First-principles data

Ga8P3As5 (R3m), neutral P-on-Ga antisite (site 5 of 8), 48-atom cell by GAM => calculated widest gap near the Fermi level 0.305 eV, calculated gap between filled and empty levels 0.305 eV
ordered Mg₀.₁₂₅Cd₀.₁₂₅Hg₀.₇₅S (P4̄2m, tetragonal), Se-on-S substitution (Se_S) (next to 1 Cd and 3 Hg), on 1 of 16 sublattice sites by r²SCAN => calculated widest gap near the Fermi level 0.440 eV, calculated gap between filled and empty levels 0.440 eV
AlGa₂B₅N₈ (R3m, rhombohedral), C-on-N substitution (C_N) (site 6 of 8), 3.12% C doping by HSE => calculated widest gap near the Fermi level 1.444 eV, calculated gap between filled and empty levels 0.000 eV, largest spin moment on one atom 0.328 μB
AgNb3O8 (Cm), S substituting for O (site 7 of 8), 1 in 24 by HSE => calculated widest gap near the Fermi level 3.083 eV, calculated gap between filled and empty levels 3.083 eV
CsH₂I (Pmmn, orthorhombic), Cl-on-I substitution (Cl_I), on 1 of 8 sublattice sites by HSE => calculated widest gap near the Fermi level 5.451 eV, calculated gap between filled and empty levels 5.451 eV
Ag2Te3Mo3O16 (C2), neutral O vacancy (site 3 of 8), 24-atom cell by r2SCANh (remark: doubtful) => calculated widest gap near the Fermi level 1.784 eV; vs observed: undoped Ag2Te3Mo3O16 (C2): band gap = 2.85 eV
Al₂Ga₄PAs₅ (Pm, monoclinic) by HSE => calculated widest gap near the Fermi level 2.034 eV, calculated gap between filled and empty levels 2.034 eV
α-SrCN₂ (Pnma, orthorhombic), Pb-on-Sr substitution (Pb_Sr), on 1 of 8 sublattice sites by GGA-PBEsol => calculated widest gap near the Fermi level 3.187 eV, calculated gap between filled and empty levels 3.187 eV
Ba2GeAs2 (P21/c), Sb substituting for As (site 2 of 2), 1 in 16 by HSE => calculated widest gap near the Fermi level 0.913 eV, calculated gap between filled and empty levels 0.913 eV
ZnYCsTe₃ (Cmcm, orthorhombic), Bi-on-Te substitution (Bi_Te) (6-fold site), on 1 of 18 sublattice sites by HSE => calculated widest gap near the Fermi level 1.507 eV, calculated gap between filled and empty levels 0.000 eV
MgCd3Te4 (Pm), In substituting for Cd (site 3 of 3), 1 in 12 by HSE12s => calculated widest gap near the Fermi level 1.346 eV, largest spin moment on one atom 0.171 μB
Ga₃N₂P (Cm, monoclinic), S-on-N substitution (S_N) (site 3 of 4), on 1 of 12 sublattice sites by r²SCAN => calculated widest gap near the Fermi level 0.552 eV, calculated gap between filled and empty levels 0.000 eV